Computed values

crystal  space group  functional  result
cubic AlPtNiZr  No. 216  r2SCAN  mean Bader atomic volume of zirconium 12.4 Å³; mean Bader atomic volume of nickel 15.6 Å³; mean Bader atomic volume of platinum 25.7 Å³; mean Bader atomic volume of aluminum 8.4 Å³
tetragonal Ag3PdMg4  No. 123  r2SCAN  elastic constant C11 97.1 GPa; elastic constant C12 67.9 GPa; elastic constant C13 67.8 GPa; elastic constant C33 90.2 GPa; elastic constant C44 55.3 GPa; elastic constant C66 53.2 GPa
orthorhombic IrMgCa  No. 62  r2SCAN  hyperbolic bandwidth 0.00 eV; average interband ε₂ between 800 and 2500 nm 29
Zr2MnZn  P4/mmm  r2SCAN  mean net atomic charge of Zr from Bader analysis 1.06 e; mean net atomic charge of Mn from Bader analysis -1.01 e; mean net atomic charge of Zn from Bader analysis -1.11 e
hexagonal Sn2Zn3PtNi  No. 194  r2SCAN  elastic shear modulus 47.1 GPa; Young's modulus E 125 GPa; transverse contraction ratio 0.32; volumetric mass density 9.57 g/cm^3; bulk modulus under hydrostatic loading 118 GPa; elastic anisotropy index Aᵁ 0.25
monoclinic Fe2SbBr8  No. 12  r²SCAN+U+rVV10  E_f -0.6 eV/atom
orthorhombic LaBaON  No. 26  r2SCAN  hole effective mass along a 0.66 m_0; c-axis hole effective mass 2.5 m_0; mh* along b 7.6 m_0
orthorhombic In2PtSc  No. 63  r2SCAN  elastic shear modulus 33.6 GPa; Young's modulus E 91.3 GPa; transverse contraction ratio 0.36; volumetric mass density 9.45 g/cm^3; bulk modulus under hydrostatic loading 108 GPa; elastic anisotropy index Aᵁ 2.8